First-principles data

Q: What does HSE06 on r2SCAN geometries give for a Ga atom (bonded to 4 O; 3.73 Å from the defect) at interstitial H (charge +1; as a hydroxyl; nearest metals Ga at 2.4 Å, In at 2.6 Å, In at 2.9 Å, Zn at 3.0 Å and Ga at 3.1 Å) in amorphous In-Ga-Zn oxide (In:Ga:Zn = 2:3:1) (remark: such values missed their lab check; a learned potential made the glass; includes a lasting rearrangement of the glass)?
A: The quadrupole coupling C_Q of ⁷¹Ga is -21.2 MHz.

Task: estimate the rev-vdW-DF2 result for CH3N(CH2)CH3(ads) → CH3N(CH2)CH2(ads) + H(ads) on IrAl(110) with mixed Al/Ir termination.
Answer: C-H distance in the transition state (breaking bond) 1.43 Å, magnitude of the transition state's imaginary frequency (rigid slab) 795 cm-1, net Bader charge on the adsorbate in the transition state -0.41 e and zero-point correction to the forward barrier -0.14 eV

Task: estimate the ωB97M(2)//PBE0-D3(BJ) result for the gas-phase reaction Ti(N(CH3)2)4 → Ti(N(CH3)2)3 + N(CH3)2 (remark: not checked against measurements).
Answer: reaction enthalpy at 298 K 342.7 kJ/mol

Q: What does LAK on r2SCAN geometries give for amorphous indium gallium zinc oxide with an atomic ratio of In:Ga:Zn = 4:2:3 (defect-free) (remark: such values missed their lab check; a learned potential made the glass)?
A: The mean size of the quadrupole coupling C_Q of ⁶⁷Zn (highest of 6 quenched samples) is 24.3 MHz, the scatter (1σ) of the mean size of the quadrupole coupling C_Q of ⁶⁷Zn (over 6 quenched samples) is 1.9 MHz, the mean size of the quadrupole coupling C_Q of ⁷¹Ga (mean over 6 quenched samples) is 15.5 MHz, the mean size of the quadrupole coupling C_Q of ⁷¹Ga (lowest of 6 quenched samples) is 13.9 MHz, the mean size of the quadrupole coupling C_Q of ⁷¹Ga (highest of 6 quenched samples) is 17.7 MHz and the scatter (1σ) of the mean size of the quadrupole coupling C_Q of ⁷¹Ga (over 6 quenched samples) is 1.3 MHz.

Task: estimate the transition-state theory on rev-vdW-DF2//r2SCAN+rVV10 result for the reaction Hf(NMe2)4 → C8H23HfN4* + H* (by C-H scission; Hf(NMe2)4 = tetrakis(dimethylamido)hafnium) at a full inhibitor layer of hexafluoroacetylacetone (enol) (bound by Hhfac → C5HO2F6* + ½ H2; 2.7 per nm²), less one molecule per cell, on clean Cu(111) (1.48 nm² cell, gas at 10 Pa) (remark: not checked against measurements; a product has no bond to the surface, and might desorb; an unconfirmed saddle; the inhibitors move aside, over an unknown barrier; with estimated vibrations).
Answer: log10 of the reverse rate constant in s⁻¹ (250 °C) 8.8

Q: What does r2SCAN+rVV10//rev-vdW-DF2 give for MoCl5(ads) on Si-terminated MoSi2(112), tetragonal phase (remark: the same calculation in rev-vdW-DF2 missed its lab check; some starts fell apart, so it may be short-lived)?
A: The adsorption energy (negative if bound) is -3.75 eV and the formation energy (against Mo(s), HCl(g) and H2(g)) is -4.52 eV.

Task: estimate the r2SCAN+rVV10 with spin–orbit coupling result for Ge on Se's site in free-standing monolayer 2H-MoSe2 (remark: such values missed their lab check).
Answer: transition level above valence band (+1/0) -0.41 eV, transition level below conduction band (+1/0) 1.87 eV, transition level relative to the vacuum level (+1/0) -5.89 eV, transition level above valence band (0/-1) 0.73 eV, transition level below conduction band (0/-1) 0.73 eV and transition level relative to the vacuum level (0/-1) -4.75 eV

Task: estimate the r2SCAN-D4/SMD//B3LYP-D4 result for the aqueous reaction Si(OSiH3)(OH)2-CH3 + H2O (Si–C cleavage, low-k organosilicate cluster model) (3 further explicit waters, in pure water, associative path) (remark: this method missed its lab check).
Answer: Gibbs energy of the reactant complex relative to the separated reactants (25 °C) 7.5 kJ/mol, Gibbs energy of the first intermediate relative to the separated reactants (adduct, 25 °C) 91.9 kJ/mol, Gibbs energy of the second transition state relative to the separated reactants (2 H transfers, 25 °C) 95.7 kJ/mol, Gibbs energy of the second intermediate relative to the separated reactants (adduct, 25 °C) 58.5 kJ/mol, Gibbs energy of the third transition state relative to the separated reactants (Si-C breaks and 2 H transfers, 25 °C) 180.0 kJ/mol and Gibbs energy of the product complex relative to the separated reactants (25 °C) -82.3 kJ/mol

Q: What does optB88-vdW//rev-vdW-DF2 give for *C2H5 → *CH3CH + *H over Co(0001) (remark: not checked against measurements)?
A: The reaction energy (each species adsorbed separately) is -0.16 eV.

Q: What does RPBE//rev-vdW-DF2 give for CH3O(ads) → CH3(ads) + O(ads) on NiSi(111) with mixed Ni/Si termination (remark: not checked against measurements)?
A: The reaction energy (each species adsorbed separately) is -1.27 eV.

Task: estimate the r2SCAN on HSE06 geometries result for an oxygen divacancy (V_{O}–V_{O}) in hafnon (hafnium silicate) (charge -3, spin 1/2, about C1 symmetry, nucleus: Si with 3 O at 1.71 to 1.75 Å, 2.66 Å from the atom with the most spin).
Answer: net spin on the atom (in its Voronoi cell) 0.111 electrons

Q: What does r2SCAN+rVV10 give for the reaction O-H* + MoO2Cl2 → O-MoO2Cl* + HCl at a full inhibitor layer of bis(dimethylamino)dimethylsilane (bound by SiMe2(NMe2)2 + H* → SiC4H12N* + C2H7N; 2.0 per nm²), less one molecule per cell, on β-Si3N4(0001) with 6.0 OH/nm² and 6.0 NH/nm² (1.50 nm² cell) (remark: the slab has a lower form)?
A: The reacting H-Cl distance at the transition state is 1.51 Å, the reacting Mo-O distance at the transition state is 1.96 Å, the reacting O-H distance at the transition state is 1.25 Å and the reacting Mo-Cl distance at the transition state is 2.88 Å.

Q: What does PBE0-D3(BJ) give for gaseous AlF3(NCMe) (NCMe: acetonitrile)?
A: The dipole moment is 9.87 D, the HOMO energy is -10.06 eV, the theoretical HOMO-LUMO gap is 8.71 eV, the zero-point energy is 144.8 kJ/mol, the standard entropy at 298 K is 384 J/(mol K) and the harmonic wavenumber of the strongest infrared band is 884 cm-1.

Q: What does LAK give for Si_Hf in the Pt(111)/a-HfO2/Pt(111) stack (3.2 Å from the electrode's outer plane at interface 1, in the amorphous HfO2, at a site bonded to 6 O, 9.9×10¹³ per cm²) (remark: one site in one model; another form of the defect shifts it differently; run without spin; only its sign was checked against measurements)?
A: The shift of the electron barrier (positive if the effective work function rises) is 0.49 eV.

Q: What does rev-vdW-DF2 with spin-orbit coupling give for a 5-layer stack of BN in Ab Bc Ca Bc Ab stacking (sites lettered from the bottom, anions in capitals) (remark: not checked against measurements)?
A: The valence band maximum relative to the vacuum above (at K) is -6.038 eV, the share of the valence band maximum on layer 1 from the bottom is 50 %, the share of the valence band maximum on layer 2 from the bottom is 0.00 %, the share of the valence band maximum on layer 3 from the bottom is 0.00 %, the share of the valence band maximum on layer 4 from the bottom is 0.00 % and the share of the valence band maximum on layer 5 from the bottom is 50 %.

Q: What does r2SCAN with half a core hole give for an O atom (neighbours Ga at 1.83 Å (which has 4 O), Zn at 1.89 Å (4 O), In at 2.05 Å (5 O)) in amorphous indium gallium zinc oxide with an atomic ratio of In:Ga:Zn = 1:2:1 (defect-free, quenched sample 2, 1 eV broadening, energy scale calibrated to ZnO's measured peak) (remark: not checked against measurements; a learned potential made the glass)?
A: The peak cross-section of the O K-edge absorption (1st of 4 peaks) is 0.51 Mb, the peak cross-section of the O K-edge absorption (2nd of 4 peaks) is 0.99 Mb, the peak cross-section of the O K-edge absorption (3rd of 4 peaks) is 1.05 Mb and the peak cross-section of the O K-edge absorption (4th of 4 peaks) is 0.55 Mb.

Task: estimate the r2SCAN meta-GGA result for an O atom (bonded to 1 In, 1 Ga and 2 Zn at 1.90 to 2.26 Å) in amorphous indium gallium zinc oxide with an atomic ratio of In:Ga:Zn = 1:1:4 (defect-free, quenched sample 2) (remark: such values missed their lab check; a learned potential made the glass).
Answer: quadrupole coupling C_Q of ¹⁷O -3.37 MHz and field-gradient asymmetry η 0.57

Q: What does transition-state theory on r2SCAN+rVV10 give for the reaction Si-C + HF → Si-F + H-C of one molecule with one Si-C bond in a-SiCN:H (21 at.% H, Si46N32C26H28) (at one 1.91 Å bond picked as typical, with the attacked Si bonded to 2 N and 2 C, and the leaving C to 4 Si at angles of 98°, 118° and 137° to the bond) (remark: not checked against measurements; the glass is a bond-switching model; this glass's gap and easiest reactions may be those of defects; no tunnelling or back reaction)?
A: The log10 of the rate constant in s⁻¹ (once the molecule is beside the bond, 400 °C) is 8.7, the log10 of the rate per bond in s⁻¹ (in equilibrium with the gas at 1 bar, 400 °C) is -0.3, the log10 of the rate constant in s⁻¹ (once the molecule is beside the bond, 900 °C) is 10.3 and the log10 of the rate per bond in s⁻¹ (in equilibrium with the gas at 1 bar, 900 °C) is 2.2.

Task: estimate the HISS result for interstitial O in amorphous Ga-Zn oxide (Ga:Zn = 2:1) (at a site where it rests at charge 0 as a peroxide ion, with O bonded to Ga at 1.85 Å, Ga at 1.97 Å, and O bonded to Zn at 2.03 Å, Ga at 2.13 Å, Fermi level at the conduction band minimum, against ½O2) (remark: a learned potential made the glass; not checked against measurements, and a related check on crystals missed; one site in one model).
Answer: formation energy (charge 0) 1.02 eV and formation energy (charge -2) -2.67 eV

Q: What does rev-vdW-DF2 give for an ordered monolayer of the phosphonic acid C8H19O3P (R-PO(OH)2 → RPO3H* + H*, R = octyl, H* on a surface anion) on bare wurtzite ZnO(10-10) (3.98 molecules per nm², 2 per cell) (remark: a proton has passed between the heads, so the equation gives their average form)?
A: The number of gauche bonds in the tails is 0 per cell, the mean number of bonds to the surface is 1.5 per molecule and the mean bond length from the molecule's O to the surface's Zn is 1.93 Å.

Task: estimate the PBEsol + Boltzmann transport with a constant mean free path result for NiYC2 (Amm2, no. 38) (r2SCAN structure, axes a < b < c) (remark: the same calculation in r2SCAN missed its lab check; the lattice has imaginary phonons at 295 K in one or more functionals; so anisotropic that a polycrystal's value can lie far from the mean).
Answer: apparent carrier density from the size of the mean Hall coefficient at 295 K 1.56 ×10²² cm⁻³ and Hall mobility at 295 K per nm of mean free path 1.94 cm²/(V s)

Task: estimate the B3LYP-D4/C-PCM with no outer waters result for [Ni(H3SiO4)(OH)(H2O)4]⁰(aq) (octahedral, triplet, ligand bound by 1 O, protonated at O ×3; ligand, in any protonation state: silicate).
Answer: highest harmonic wavenumber 3828 cm-1

Task: estimate the DFT (PBEsol) result for Rh (fcc) Σ=3 asymmetric tilt boundary, GB planes (331)/(5 5 11), rotation axis [1-10] (remark: not checked against measurements).
Answer: work of separation 4.96 J/m²

Q: What does DFT (PBEsol) give for wurtzite Al0.75Sc0.25N doped with 8.33% Ga on the cation sites ((0001) film at -3% biaxial strain, one quasi-random Al32Sc12Ga4N48 cell) (remark: the same calculation in r2SCAN+rVV10 missed its lab check)?
A: The optical permittivity perpendicular to c is 5.28 and the optical permittivity along c is 5.52.